ordered InP$_{0.125}$As$_{0.375}$Sb$_{0.5}$ in R3m, no. 160 by PET-MAD-S 1.6 (machine-learned potential) => mean atomic volume 31.2 Å³/atom
lutetium aluminum bromide (LuAlBr$_{6}$) in C2, no. 5 by optB88-vdW => mean atomic volume 30.3 Å³/atom
Ca$_{2}$Zn$_{3}$Al intermetallic in Cm, no. 8 by r2SCAN => mean atomic volume 21.1 Å³/atom
La$_{2}$PtCu intermetallic in Amm2, no. 38, (100) plane strained biaxially by -1.2% by mBEEF => mean atomic volume 24.6 Å³/atom
AlBN$_{2}$ in R3m, no. 160, under 5 GPa by PET-MAD-S 1.6 (machine-learned potential) => mean atomic volume 8.0 Å³/atom
HfNb3C2P2 in P3m1 by PBEsol => mean atomic volume 13.6 Å³/atom
La$_{4}$O$_{4}$TeS in Cmmm, no. 65 by PBEsol => mean atomic volume 20.5 Å³/atom
Ti$_{2}$CSi MAX phase by HSE12 => mean atomic volume 12.6 Å³/atom
Sr$_{2}$Ge$_{3}$Al$_{5}$ in P$\bar{4}$m2, no. 115 by PBEsol => mean atomic volume 21.9 Å³/atom
RbBaBi in P63/mmc by MACE-MPA-0 (machine-learned potential) => mean atomic volume 43.3 Å³/atom
Hf$_{3}$NbC$_{2}$N$_{2}$ in P$\bar{6}$m2, no. 187 by r2SCAN => mean atomic volume 11.8 Å³/atom
TiRuAl$_{4}$ intermetallic in Cmmm, no. 65 by MS1 => mean atomic volume 18.4 Å³/atom